Formula & Space group & System & Method & Remark & Result \\
\hline
Hf₄PbC₂Se & P6̄m2, No. 187 & - & PET-OMat-S (machine-learned potential) & without LO-TO splitting & top optical phonon 580 cm-1 \\
BaCa2Zn2MgCd & R3m & - & HSE06 & - & density of states within about 0.2 eV of the Fermi level 0.731 states/eV per atom \\
Cr3Pt & Pm-3m & - & PBEsol & - & lowest optical phonon at the zone centre (negative if imaginary) 144.0 cm⁻¹ \\
MgTaCo₄Ga₂ & P4/mmm, No. 123 & +1.5% uniaxial strain along [110] & PBEsol+DMFT & - & largest lasting moment of a d shell in the paramagnet 0.289 μB; largest instantaneous moment of a d shell 1.400 μB; mass enhancement of the quasiparticles 1.579 \\